TaO(OH)$_{3}$(H$_{2}$O)$_{2}$ + C$_{5}$H$_{8}$O$_{2}$ = Ta(C$_{5}$H$_{7}$O$_{2}$)(OH)$_{4}$ + 2 H$_{2}$O (aqueous), ligand, in any protonation state: acetylacetonate by r2SCAN-D4/SMD//B3LYP-D4 with no outer waters (remark: not checked against measurements, and ωB97M-V/SMD's mean absolute error on binding constants is 8.1 log units) → log10 of the equilibrium constant at 25 °C 10.5
elementary step CH$_{2}$CH(C)O* + * → CHCH(C)O* + H* on Mo(111) by rev-vdW-DF2 (remark: not checked against measurements) → reaction energy (each species adsorbed separately) -0.40 eV
monoclinic (P21/c) ZrO2 with Al on 9.38% of the cation sites and V on 9.38% of the cation sites, stress-free, one quasi-random Zr26Al3V3O64 cell by DFT (r2SCAN) (remark: not checked against measurements; the polar phase is strongly distorted) → energy relative to the polar Pca21 phase -52.6 meV per formula unit
Ru(0001), with a full layer of H in fcc hollows, C atom (in C7H20NSi, which has no bond to the surface; bonded to 3 H and Si; C-Si 1.85 Å; one of 2 alike) of reacted SiMe3(NEt2) (turned into C7H20NSi (with H from the slab, with no bond to the surface)), coverage 0.99 per nm² by r2SCAN on r2SCAN+rVV10 geometries (remark: other products may be lower) → Bader charge of C (ground state) -0.83 e, range of the initial-state C 1s shifts over the like atoms (highest less lowest) 0.12 eV
beta-silicon nitride, Hf$_{\mathrm{Si}}$ defect, charge -1, spin 1/2, about Cs symmetry, nucleus: Si with 4 N at 1.67 to 1.77 Å, 2.95 Å from the atom with the most spin by r2SCAN on HSE06 geometries (remark: the isotropic part lacks core polarization) → isotropic ²⁹Si hyperfine coupling a -17.9 MHz, axial ²⁹Si hyperfine coupling b (A∥ = a + 2b) -0.77 MHz
amorphous In-Ga-Zn oxide (In:Ga:Zn = 3:1:1), O atom (bonded to 2 In, 1 Ga and 1 Zn; 2.79 Å from the defect) at an O vacancy holding two H (charge 0; as two H on metals; the missing O was bonded to 2 In and 2 Zn; nearest metals Zn at 1.9 Å, In at 2.2 Å, Zn at 2.5 Å, In at 2.5 Å and Zn at 3.0 Å) by LAK on r2SCAN geometries (remark: such values missed their lab check; a learned potential made the glass) → quadrupole coupling C_Q of ¹⁷O 1.61 MHz
wurtzite GaN with B on 4.17% of the cation sites, (0001) film at +3% biaxial strain, one quasi-random Ga46B2N48 cell, lowest unconstrained path found for polarization reversal in 48 formula units by DFT-PBEsol (remark: not checked against measurements) → switching barrier 93.9 meV per formula unit
wurtzite Al0.75Sc0.25N with La on 16.7% of the cation sites, (0001) film at +2% biaxial strain, one quasi-random Al28Sc12La8N48 cell, uniform polarization reversal through the layered hexagonal structure by HSE06 on r2SCAN+rVV10 geometries (remark: not checked against measurements) → switching barrier 221.1 meV per formula unit
Nb [Im-3m], free-standing 1.34 nm diameter [110] nanowire, 36 atoms per repeat, 300 K, current along the wire, by projection on atomic spheres by DFT (r2SCAN) (remark: magnetic here, unlike the bulk, perhaps spuriously; functionals differ widely on its moments; the k-mesh may miscount a channel) → share of the ballistic conductance (on the undercoordinated atoms) 68.0 %
single Rh adatom on suspended monolayer 1H (trigonal prismatic) MoS$_{2}$ with one Mo site occupied by Re by RPBE on r2SCAN+rVV10 geometries (remark: the same calculation in r2SCAN+rVV10 missed its lab check) → binding energy (at its deepest site, against the free atom, positive if bound) 3.54 eV, energy relative to the free atom (at the transition state for passing through) 0.99 eV, energy relative to an adatom on the pristine sheet (at its deepest site) -1.18 eV, energy relative to an adatom on the pristine sheet (at the transition state for passing through) 3.34 eV
gas-phase dissociative ionization e⁻ + NiH(dmap) → Ni(dmap) + H⁺ + 2 e⁻, dmap: 1-dimethylamino-2-propoxo by ωB97M-V//ωB97X-D3(BJ) (remark: not checked against measurements) → thermochemical threshold energy at 0 K 16.28 eV
α-cristobalite SiO$_{2}$(101) with 4.9 single Si-OH groups per nm², reaction O-BCl2* + H2O + H2O → O-BCl(OH)* + HCl + H2O (co-reactant's ligand exchange; following O-H* + BCl3 → O-BCl2* + HCl; the grafted B is bonded to one O of the surface), surface cell area 1.63 nm² by ωB97M-V//r2SCAN+rVV10 with a CCSD(T) cluster correction (remark: not checked against measurements) → co-adsorption energy of both molecules before reaction (negative if bound) -1.52 eV, reaction energy (from the separated reactants to the separated products) -0.52 eV, reaction energy (from the separated reactants to the adsorbed products, before desorption) -1.31 eV, desorption energy of both gaseous products 0.79 eV
amorphous In-Ga-Zn-O (In:Ga:Zn = 2:1:2), O atom (bonded to 2 Ga and 2 Zn; 2.77 Å from the defect) at an O vacancy (charge 0; the missing O was bonded to 1 In and 2 Ga; nearest metals Ga at 1.6 Å, Ga at 1.6 Å, In at 2.7 Å, Ga at 3.2 Å and Zn at 3.3 Å) by DFT (r2SCAN) (remark: such values missed their lab check; a learned potential made the glass) → quadrupole coupling C_Q of ¹⁷O -3.17 MHz, field-gradient asymmetry η 0.84
amorphous InGaZnO$_{4}$ generated with a cooling rate of 3 K/ps, Zn atom (with a share of the trapped electrons; neighbours O at 2.06 and 2.08 Å; nearest metal Zn at 2.53 Å; 1.34 Å from the defect) at an O vacancy holding one H (charge -1; as H on metal; the missing O was bonded to 2 Ga and 2 Zn; nearest metals Zn at 1.3 Å, Zn at 1.6 Å, Ga at 2.3 Å, In at 2.8 Å and Ga at 3.2 Å) by HSE06 ΔSCF on r2SCAN geometries (remark: not checked against measurements; a learned potential made the glass; it may ionize in a larger cell; metals trap two of the electrons, and in HSE06 such forms are almost never as stable as charge +1; without the cell's charged background, about 0.2 eV higher per unit of positive charge) → core-level Zn 2p binding-energy shift (relative to its element's mean in the defect-free film) -0.07 eV
Mn_4 on clean distorted-cubic TaN(100), unreacted with the surface by DFT-PBEsol (remark: the same calculation in r2SCAN+rVV10 missed its lab check; rests on an intact structure that is metastable against reacting with the surface; a soft, vacancy-free slab, unlike the real crystal) → energy of the heaped or upright form less the flat-lying form 0.65 eV
Cl at the Σ7 (111) twist grain boundary in fcc Cu, dopant on Cu site, 2.58 dopant atoms/nm² by DFT (r2SCAN) (remark: the solute changed the boundary's structure) → shortest Cl-Cu distance 2.37 Å, Bader charge of the Cl solute -0.60 e, expansion normal to the boundary, relative to the clean one 0.10 Å
wurtzite-structure GaN containing 4.17 at.% lithium and 4.17 at.% niobium relative to total cations, zero pressure, one Ga$_{44}$Li$_{2}$Nb$_{2}$N$_{48}$ SQS by r2SCAN+rVV10 → mean Born effective charge of Ga (perpendicular to c) 2.67 e, mean Born effective charge of Ga (along c) 2.81 e, mean Born effective charge of Li (perpendicular to c) 0.95 e, mean Born effective charge of Li (along c) 1.03 e, mean Born effective charge of Nb (perpendicular to c) 3.82 e, mean Born effective charge of Nb (along c) 4.48 e
the gas-phase dissociation Hf(SiH3)(OMe)3⁺ → Hf(SiH3)(OMe)2⁺ + OCH3 by ωB97M-V//ωB97X-D3(BJ) (remark: not checked against measurements) → dissociation energy at 0 K 3.49 eV
gas-phase reaction [Zr(OMe)4]2 → 2 Zr(OMe)4 by ωB97M(2)//PBE0-D3(BJ) (remark: not checked against measurements) → dissociation enthalpy at 298 K 140.2 kJ/mol
otherwise hydrogen-covered silicon (001)-(2×1) surface with SB steps in the nonrebonded configuration, reaction SiH2Cl2(g) → SiH2Cl* + Cl* (dissociative adsorption) at two neighbouring atoms of a step's edge (bare Si and bare Si), surface cell area 4.73 nm² by transition-state theory on HSE06-D3(BJ)//r2SCAN+rVV10 (remark: r2SCAN+rVV10 missed its lab check on barriers; a spin crossing wasn't calculated) → log10 of the rate of crossing the barrier in s⁻¹ (from the gas at 1 Torr, per free site, 400 °C) 3.2, log10 of the rate of crossing the barrier in s⁻¹ (from the gas at 1 Torr, per free site, 600 °C) 2.8, log10 of the rate of crossing the barrier in s⁻¹ (from the gas at 1 Torr, per free site, 800 °C) 2.6, log10 of the rate of crossing the barrier in s⁻¹ (from the gas at 1 Torr, per free site, 1000 °C) 2.5, log10 of the rate constant of crossing the barrier in s⁻¹ (from the adsorbed state, 400 °C) 10.6, log10 of the rate constant of crossing the barrier in s⁻¹ (from the adsorbed state, 600 °C) 10.9
amorphous Ta2O5 with 4.7 OH per nm², reaction MoCl5 → MoCl4* + Cl* at a full inhibitor layer of (dimethylamino)trimethylsilane (bound by SiMe3(NMe2) + H* → SiC3H9* + C2H7N; 3.9 per nm²), 1.27 nm² cell by r2SCAN+rVV10 (remark: not checked against measurements; from a constrained structure, not a true saddle; includes a rearrangement of the surface; one patch of a glass that a learned potential made; the slab has a lower form) → transition-state energy (relative to the separated reactants) 2.67 eV, activation barrier (from the adsorbed state) 3.19 eV
the gas-phase reaction Zr(SiMe3)Cl3 → ZrCl3 + SiMe3 by PBE0-D3(BJ) → Zr-Si distance to the leaving ligand in the reactant 2.720 Å, total Wiberg-Mayer bond order to the leaving ligand 0.87, relaxed force constant of the bond that breaks 111 N/m, Bader charge on the leaving ligand in the reactant -0.15 e, electronic dissociation energy to unrelaxed fragments 238 kJ/mol
bare α-Al$_{2}$O$_{3}$(0001) slab, ordered monolayer of the carboxylic acid C12H24O3 (R-COOH → RCOO* + H*, R = 11-hydroxyundecyl, H* on a surface anion), Γ = 2.56 molecules nm⁻², 1/cell by optB88-vdW on rev-vdW-DF2 geometries (remark: not checked against measurements) → reaction energy per molecule (from the uncoated surface and the gas, negative if favourable) -3.60 eV
RuAl (ruthenium aluminide) [Pm$\bar{3}$m, No. 221], stretched along [111] with all other stress components relaxed to a constant 2 GPa hydrostatic tension, stress and strain in excess of their hydrostatic values by DFT (r2SCAN) (remark: run without spin, though a magnetic state lies lower at the highest stress) → transverse strain (along [1-10], at 1% tensile strain) -0.2 %, transverse strain (along [1-10], at 2.5% tensile strain) -0.6 %, transverse strain (along [1-10], at 5% tensile strain) -1.2 %, transverse strain (along [1-10], at 7.5% tensile strain) -1.8 %, transverse strain (along [1-10], at 10% tensile strain) -2.4 %, transverse strain (along [1-10], at 12.5% tensile strain) -3.0 %